First-principles data

[HSE06] Sn5Ge3Si4 (#1), neutral vacancy on the Ge sublattice (next to 1 Ge, 2 Si and 1 Sn), supercell of 24 atoms: calculated highest occupied to lowest unoccupied eigenvalue gap = 0.000 eV
[HSE06] InS (#58), substitutional Ti impurity at the In site, with 25% titanium: calculated highest occupied to lowest unoccupied eigenvalue gap = 0.889 eV, total magnetization of the cell = 1 Bohr magnetons, largest local spin magnetic moment μ_spin = 0.871 Bohr magnetons